According to DFT-r2SCAN, LaAl3 [P63/mmc] has a bulk modulus of 73 GPa. According to DFT-PBEsol, RuMgSrSi2 [P4/nmm] (elements: metals) has an energy of the cheapest swap of two unlike atoms of 1.16 eV. According to DFT-r2SCAN, Li2Ag9Te2 [P-4m2] has an energy of formation of -0.23 eV per atom. At the DFT-PBEsol level, Hf2Sb [P4/nmm] shows a net moment of 0.00 μB per atom. At the DFT-r2SCAN level, Y7TlN7 [P4/mmm] shows a mean surface energy of the equilibrium shape of 0.47 J/m², a share of the equilibrium shape on its main form of face of 70 %, a flatness of the equilibrium shape of 4.77, an elongation of the equilibrium shape of 1, a sphericity of the equilibrium shape of 0.61 and a formation energy of a 5 nm particle of -1.652 eV per atom. According to DFT-r2SCAN, BaNbO3 [P63/mmc] has a density of 6.52 g/cm³, an energy above competing phases of 41 meV/atom, a cohesive energy of 6.47 eV/atom and a states at Fermi level of 0.22 per eV per atom. According to r²SCAN+U, V2CuO6 [C2/c] has a density of 3.53 g/cm³ and an energy above competing phases of 55 meV/atom. According to DFT-HSE06, GaZnMgS3Cl [P2_1/m] has an energy of formation of -1.19 eV per atom.